First-principles data

| crystal | symmetry | theory | near-Fermi-level density of states (DOS, window half-width ≈ 0.2 eV) [states/eV per atom] |
|---|---|---|---|
| rhombohedral Sc4PdNi2Cu | R-3m, No. 166 | r²SCAN+SOC | 0.619 |